Calculated properties

Formula  Symmetry  Functional  Result
K3Au2  Immm  r2SCAN  number of electrons in occupied 3p states per K atom 6.0; centre of gravity of the occupied K 3p states with respect to the Fermi energy -15.70 eV; number of electrons in occupied 5d states per Au atom 9.9; centre of gravity of the occupied Au 5d states with respect to the Fermi energy -4.02 eV
trigonal Sr$_{3}$MgRh$_{2}$O$_{9}$  #164  r2SCAN  formation energy from the elements -2.09 eV per atom